r²SCAN+rVV10 gives Sr₄LaTe₅ (I4/mmm) a net magnetic moment of 0.00 μB/atom.

DFT-r2SCAN predicts that Rh₃CuZn₄ (I4/mmm) has a phonon-limited resistivity at 300 K along the best direction of 4.67 μΩ cm.

r²SCANh predicts that Mg₂ZrO₄ (P4₁22) has a calculated least direct gap of 6.13 eV, a calculated band gap with spin-orbit coupling of 6.12 eV, a density of 4.13 g/cm³ and an energy above competing phases of 67 meV/atom.

r²SCAN+rVV10 gives CuAlTe2 (I-42d) a net magnetic moment of 0.00 μB/atom.

Boltzmann equation in r²SCAN+rVV10 gives wurtzite MgTe (P63mc) a share of the lattice thermal conductivity that is tunnelling between modes at 300 K by the Boltzmann equation in r2SCAN of 0.24 %, a ratio of the best direction's lattice thermal conductivity to the worst's at 300 K by the Boltzmann equation in r2SCAN of 1.20, a lattice thermal conductivity in its worst direction at 300 K by the Boltzmann equation in r2SCAN of 12.58 W/(m K), a mean width of the phonons, as a share of their frequency, at 300 K by the Boltzmann equation in r2SCAN of 0.92 % and a mean lattice thermal conductivity at 300 K by the Boltzmann equation in r2SCAN of 13.44 W/(m K).

Boltzmann equation in the hybrid HSE06 predicts that NdCuOTe (P4/nmm) (temperature: 300) has a mean lattice thermal conductivity at 300 K by the Boltzmann equation in HSE06 of 1.77 W/(m K), a lattice thermal conductivity in its worst direction at 300 K by the Boltzmann equation in HSE06 of 0.75 W/(m K), a ratio of the best direction's lattice thermal conductivity to the worst's at 300 K by the Boltzmann equation in HSE06 of 3.05, a mean width of the phonons, as a share of their frequency, at 300 K by the Boltzmann equation in HSE06 of 6.37 % and a share of the lattice thermal conductivity that is tunnelling between modes at 300 K by the Boltzmann equation in HSE06 of 7.60 %.

DFT-r2SCAN gives Sc₆Al₂O (Fm3̄m) (remark: the magnetic order is undecided) a net magnetic moment of 0.00 μB/atom.

DFT-r2SCAN predicts that BeGeAsP (Cc) has a lattice thermal conductivity along a at 300 K by the Boltzmann equation in r2SCAN of 47.15 W/(m K), a lattice thermal conductivity along b at 300 K by the Boltzmann equation in r2SCAN of 46.98 W/(m K), a lattice thermal conductivity along c at 300 K by the Boltzmann equation in r2SCAN of 50.59 W/(m K), a free path beyond which half of the heat is carried at 300 K by the Boltzmann equation in r2SCAN of 425.4 nm, a mean lattice thermal conductivity with one isotope of each element at 300 K by the Boltzmann equation in r2SCAN of 52.14 W/(m K) and a share of the heat-carrying phonons' scattering that is by four-phonon collisions at 300 K by the Boltzmann equation in r2SCAN of 5.1 %.